DFT results

orthorhombic SrCaAu2P2 (No. 44) | CAM-B3LYP | enthalpy of mixing ΔH_mix from the P63/mmc end members SrAuP and CaAuP: 9.655 meV/atom